DFT results

According to r2SCAN, NiRhBi4 in P2/m has a volume of 24.5 Å³ per atom.
At the r2SCAN level, SnGeO4 in Pbcn, no. 60 shows a density of 6.69 g/cm³, an energy above competing phases of 3 meV/atom and a cohesive energy of 4.92 eV/atom.